DFT results

[DFT-HSE06] β-gallium(III) oxide, Li_Ga-N_O associate, charge +1, spin 1, on the Ga site with 4 O at a mean 1.84 Å and the O site with 3 Ga at a mean 1.91 Å, about C1 symmetry, nucleus: Ga with 5 O at 1.92 to 2.04 Å and 1 N at 2.20 Å, 2.2 Å from the atom with the most spin (remark: the isotropic part lacks core polarization): A_iso(⁶⁹Ga) = 36.7 MHz, axial hyperfine coupling constant b of ⁶⁹Ga (with A∥ = a + 2b) = 8.13 MHz
[HSE06 on r2SCAN+rVV10 geometries] polar orthorhombic (Pca21) Hf0.5Zr0.5O2 with Ti on 12.5% of the cation sites, (111) film, in-plane biaxial strain -2%, a single quasi-random Hf14Zr14Ti4O64 configuration, best (lowest) unconstrained path found for reversing P in 32 f.u.: computed energy band gap (at the transition state) = 4.71 eV
[HSE06 on r2SCAN geometries] amorphous InGaZnO4, O atom (bonded to 1 In, 2 Ga and 1 Zn; 3.33 Å from the defect) at an O vacancy with one H 3.5 Å away (charge -1; as H on metal; the missing O was bonded to 3 In and 1 Ga; the metals nearest to the vacant site are In at 1.6 Å, In at 1.8 Å, In at 2.2 Å, Zn at 3.5 Å and Ga at 3.6 Å) (remark: such values missed their lab check; a learned potential made the glass; metals trap two of the electrons, and in HSE06 such forms are almost never as stable as charge +1): ¹⁷O QCC (C_Q) = 3.58 MHz
[DD-r2SCAN + one-dimensional multiphonon theory with HSE06 coupling] rutile GeO2 (space group P42/mnm), Cu on Ge's site, net spin 2 μB at charge -1 and 1 μB at charge -2 (remark: from an extrapolated curve; such values missed their lab check badly, and real capture can be far faster): direct nonradiative multiphonon electron capture cross section at T = 300 K, initial charge state -1 = 2.9e-19 cm²